Calculated properties

We ran r2SCAN on the complex formed by an interstitial hydrogen atom and an interstitial hydrogen atom in quartz-type GeO2 (charge 0, C2 symmetry, local vibrational mode: the highest of 5, mainly a stretch of H-H) and found that its harm. freq. is 4437 cm^-1 and its harmonic frequency with both H atoms of the defect replaced by D is 3139 cm^-1.
We ran HSE06 at r2SCAN's lattice on the complex formed by an arsenic vacancy and an interstitial hydrogen atom in zinc-blende GaAs (F-43m, cubic) (charge 0, Cs symmetry, local vibrational mode: the 3rd highest of 3, a bend or wag of H across its bond to Ga) (remark: the cell may be too small) and found that its harmonic vibrational frequency (64-site supercell, single k-point) is 512 cm^-1.